Calculations on a neutral Sc vacancy (site 3 of 3) in Sc5ZrSb6 in C2/m (48-atom cell) with r2SCAN+D3(BJ)-ATM yield an electronic density of states near the Fermi level (within about 0.4 eV) of 0.223 states/eV per atom. With WC, we obtain for RhRu6 in C2/m an electronic density of states near the Fermi level (within about 0.4 eV) of 1.075 states/eV per atom. Calculations on Rh12Ce4Si in Im-3m, #229 with DFT-PBEsol yield an electronic density of states near the Fermi level (within about 0.4 eV) of 0.949 states/eV per atom. With optB88-vdW, we obtain for a substitutional Pd impurity at the Pt site (Pd_Pt) in PtRu4 in P6_3/mmc, #194 (12.5% Pd) an electronic density of states near the Fermi level (within about 0.4 eV) of 0.950 states/eV per atom. Calculations on Bi substituting for Si (9-fold site) in LaNi6Si4 in P-6m2 (1 in 12) with optB88-vdW yield an electronic density of states near the Fermi level (within about 0.4 eV) of 0.583 states/eV per atom. With rev-vdW-DF2, we obtain for CaMg5Sc4 in P4/mmm an electronic density of states near the Fermi level (within about 0.4 eV) of 1.025 states/eV per atom. Calculations on a neutral Rh vacancy (V_Rh) in PtRh2Mg in P4/mmm, #123 (32-atom cell) with DFT (r2SCAN) yield an electronic density of states near the Fermi level (within about 0.4 eV) of 0.809 states/eV per atom. Calculations on TiNb2N3 in P-6m2 with hybrid DFT (HSE06) yield an electronic density of states near the Fermi level (within about 0.4 eV) of 0.254 states/eV per atom. With DFT-PBEsol, we obtain for a substitutional Pb impurity at the Pt site (Pb_Pt) (site 2 of 2) in Al8CuPt3 in C2/m, #12 (1 in 9) an electronic density of states near the Fermi level (within about 0.4 eV) of 0.351 states/eV per atom. With HSE12s, we obtain for AgPd6Hf in P4/mmm, #123 an electronic density of states near the Fermi level (within about 0.4 eV) of 0.470 states/eV per atom. With hybrid DFT (HSE06), we obtain for a neutral W vacancy (V_W) in Co5RuWNb in Pmm2, #25 (32-atom cell) an electronic density of states near the Fermi level (within about 0.4 eV) of 0.463 states/eV per atom. Calculations on a substitutional Sb impurity at the S site (Sb_S) (next to 3 Nb) in PtNbS4 in P-3m1, #164 (1 in 16) with DFT (LDA) yield an electronic density of states near the Fermi level (within about 0.4 eV) of 0.346 states/eV per atom. Calculations on TaTiC in R3m, #160 with DFT (r2SCAN) yield an electronic density of states near the Fermi level (within about 0.4 eV) of 0.602 states/eV per atom. With optB88-vdW, we obtain for a substitutional Ca impurity at the Y site (Ca_Y) in Al3IrY2 in P6_3/mmc, #194 (1 in 12) an electronic density of states near the Fermi level (within about 0.4 eV) of 0.523 states/eV per atom. With r2SCAN-L, we obtain for a neutral N vacancy (V_N) (site 3 of 3) in Zr2Hf3C2N3 in I4mm, #107 (50-atom cell) an electronic density of states near the Fermi level (within about 0.4 eV) of 0.265 states/eV per atom. Calculations on a substitutional Au impurity at the Rh site (Au_Rh) (site 4 of 4) in Pt4Rh7Ru in P-3m1, #164 (14.3% Au) with DFT-PBEsol yield an electronic density of states near the Fermi level (within about 0.4 eV) of 1.351 states/eV per atom. With HISS, we obtain for Ni2AgAl3 in P4/mmm an electronic density of states near the Fermi level (within about 0.4 eV) of 0.216 states/eV per atom. With optB88-vdW, we obtain for a neutral As vacancy (V_As) in NbZrCAs in P-3m1, #164 (32-atom cell) an electronic density of states near the Fermi level (within about 0.4 eV) of 0.324 states/eV per atom. Calculations on 211 MAX phase AlV2C with hybrid DFT (HSE06) yield an electronic density of states near the Fermi level (within about 0.4 eV) of 0.402 states/eV per atom. With HSE06+D3(BJ), we obtain for a substitutional Br impurity at the Se site (Br_Se) in 2H-NbSe2 in P6_3/mmc, #194 (1 in 16) (remark: doubtful: the cells may differ in a second way, such as a distortion that only some of them made, so their differences needn't come from the stated change) an electronic density of states near the Fermi level (within about 0.4 eV) of 0.434 states/eV per atom. Calculations on Na substituting for Sr (8-fold site) in Sr3PdP4 in Immm (1 in 12) with DFT-PBEsol yield an electronic density of states near the Fermi level (within about 0.4 eV) of 0.308 states/eV per atom. With DFT-PBEsol, we obtain for CuFr2F6 in Fm-3m, #225 an electronic density of states near the Fermi level (within about 0.4 eV) of 0.341 states/eV per atom, a spin polarization ratio near the Fermi energy of 82.94 % and a largest on-site spin moment of 0.498 μB. Calculations on a neutral Nb-on-Ni antisite in Nb2Ni3Si in P63/mmc (36-atom cell) with DFT-PBEsol yield an electronic density of states near the Fermi level (within about 0.4 eV) of 1.112 states/eV per atom. Calculations on AlPt3Y2 in P6_3/mmc, #194 with DFT (r2SCAN) yield an electronic density of states near the Fermi level (within about 0.4 eV) of 0.461 states/eV per atom. With rVV10, we obtain for a substitutional As impurity at the Se site (As_Se) (next to 1 V and 2 Zr) in VZrSe4 in P2/m, #10 (6.25% As) an electronic density of states near the Fermi level (within about 0.4 eV) of 0.541 states/eV per atom, a spin polarization ratio near the Fermi energy of 53.43 %, a cell spin magnetic moment of 3.595 μB and a largest on-site spin moment of 1.304 μB. With BEEF-vdW, we obtain for a neutral Co vacancy (V_Co) in Sn4CoFe in I422, #97 (24-atom cell) an electronic density of states near the Fermi level (within about 0.4 eV) of 0.669 states/eV per atom, a spin polarization ratio near the Fermi energy of -31.08 %, a cell spin magnetic moment of 9.524 μB and a largest on-site spin moment of 2.196 μB. Calculations on a substitutional Ge impurity at the P site (Ge_P) in CuAgPS4 in I-4, #82 (1 in 5) with r2SCAN+D3(BJ)-ATM yield an electronic density of states near the Fermi level (within about 0.4 eV) of 0.575 states/eV per atom. Calculations on Ni2PdPt in R-3m, #166 with AM05 yield an electronic density of states near the Fermi level (within about 0.4 eV) of 1.548 states/eV per atom, a spin polarization ratio near the Fermi energy of -43.02 % and a largest on-site spin moment of 0.710 μB. With mTASK, we obtain for Al4NiIrRu2 in R-3m, #166 an electronic density of states near the Fermi level (within about 0.4 eV) of 0.167 states/eV per atom. With HSE06+D3(BJ), we obtain for ZrW2MoS6Te2 in Imm2, #44 an electronic density of states near the Fermi level (within about 0.4 eV) of 0.281 states/eV per atom. Calculations on Rh2Pt2Ca3Ge4 in C2/m, #12 with DFT (r2SCAN) yield an electronic density of states near the Fermi level (within about 0.4 eV) of 0.375 states/eV per atom. With DFT (r2SCAN), we obtain for inverse Heusler CoFe2Ge an electronic density of states near the Fermi level (within about 0.4 eV) of 0.621 states/eV per atom, a spin polarization ratio near the Fermi energy of -32.79 % and a largest on-site spin moment of 2.851 μB.